r2SCAN+rVV10 run on Pb₄SnSe₂Te₃ [I4mm, No. 107] finished: mean atomic volume = 31.7 Å^3/atom
PET-OMat-S (machine-learned potential) run on La₄PtCu₂Pd [Pmm2, No. 25] (remark: without LO-TO splitting) finished: highest optical phonon frequency at Γ = 130 cm⁻¹
DFT-r2SCAN run on In₂Sn [Fm-3m, No. 225] finished: enthalpy of formation = 0.05 eV atom⁻¹
DFT-r2SCAN run on HfTi₂B₄ [Immm, No. 71] finished: bulk modulus B = 231 GPa
revTPSS run on TiSi3O8 [P2/m], +1.5% biaxial strain in the (001) plane finished: hole effective mass (harmonic mean over directions) = 1.489 m_0, energy relative to the unstrained structure = 5.274 meV/atom, direction-averaged in-plane stress σip (positive for tension) = 7.041 GPa
PET-MAD-S 1.6 (machine-learned potential) run on GaBPAs [Pmm2, No. 25] finished: enthalpy of formation = -0.18 eV atom⁻¹
r2SCAN+rVV10 run on Pd₂Co₃Pt₂Ni [I-4m2, No. 119], under biaxial strain of +1.5% in the (100) plane finished: spin polarization near the Fermi level = -64.81 %, largest local magnetic moment (spin contribution) = 2.236 Bohr magnetons
N12 run on wurtzite ZnTe [P63mc] finished: conduction-band effective mass = 0.09 m_0 [expt.: ZnTe (phase not stated): electron mass 0.122 m_e (3.5 K, cyclotron resonance)]
DFT-r2SCAN run on MoRu₆Co [Cmm2, No. 35], [010] axis strained uniaxially by -0.8% finished: longest Ru–X distance (X = first-shell neighbor) = 2.781 angstrom, mean ε_trans = 0.211 %
rVV10 run on Ge2Cu3ZnO6 [P4mm], on the lattice of Ge2Sn3ZnO6 finished: density of states within about 0.4 eV of the Fermi energy = 0.303 states/eV per atom, spin polarization near the Fermi level = -7.21 %
DFT-PBEsol run on YTlSe₂ [R-3m, No. 166] finished: GH = 26.10 GPa, E_VRH = 65.59 GPa, elastic modulus C11 = 78.85 GPa, elastic modulus C12 = 22.52 GPa, elastic modulus C13 = 30.92 GPa
mBEEF run on 3R-Nb₂CS₂, [11-20] axis strained uniaxially by -0.8% finished: density of states within about 0.2 eV of the Fermi energy = 0.307 states/eV per atom
DFT-r2SCAN run on Al₅N₃PAs [C222, No. 21] finished: enthalpy of formation = -0.99 eV atom⁻¹
DFT-r2SCAN run on Li₇Mg₅Ni₄Ag₂ [Cm, No. 8] finished: shortest center-to-vertex distance in the Ni coordination polyhedron = 2.556 angstrom, longest Ni–X distance (X = first-shell neighbor) = 3.299 angstrom
PET-OMat-S (machine-learned potential) run on ordered YGa₂Al₀.₅In₀.₅N₄ [Amm2, No. 38] finished: lowest optical phonon frequency at Γ (imaginary shown as negative) = 101.4 cm⁻¹
DFT-PBEsol run on CuAgBiF₈ [Cm, No. 8], [100] axis strained uniaxially by -0.75% finished: density of states within about 0.4 eV of the Fermi energy = 0.369 states/eV per atom, spin polarization near the Fermi level = -10.93 %, largest local magnetic moment (spin contribution) = 0.654 Bohr magnetons, energy relative to the unstrained structure = 0.237 meV/atom, tension-positive uniaxial stress = -0.226 GPa
DFT-HSE06 run on BeZn₂Se₂Te [P3m1, No. 156] finished: conduction-band effective mass = 0.16 m_0
DFT-HSE06 run on BaSn2Te3 [P-3m1] finished: lattice constant a = 4.647 angstrom, lattice parameter c = 23.05 angstrom, mass density = 5.837 g/cm³, mean nearest-neighbour distance = 3.264 angstrom, shortest center-to-vertex distance in the Te coordination polyhedron = 3.220 angstrom, longest Te–X distance (X = first-shell neighbor) = 3.458 angstrom
DFT-PBEsol run on MnAg3 [P4/mmm] finished: magnetic moment per atom = 0.00 μ_B/atom
DFT-r2SCAN run on Ru₃Co [Pmm2, No. 25] finished: magnetic moment per atom = 0.27 μ_B/atom
N12 run on WNi₈ [I4/mmm, No. 139], [100] axis strained uniaxially by +1.2% finished: mean atomic volume = 10.9 Å^3/atom
DFT-PBEsol run on La₂Fe₃ZnSb₄ [P-4m2, No. 115] finished: magnetic moment per atom = 0.23 μ_B/atom
DFT-PBEsol run on YPd₂Sn₂ [P4/nmm, No. 129] finished: mean atomic volume = 21.1 Å^3/atom
DFT-PBEsol run on CoNiAg₁₄ [Cmmm, No. 65] finished: enthalpy of formation = 0.14 eV atom⁻¹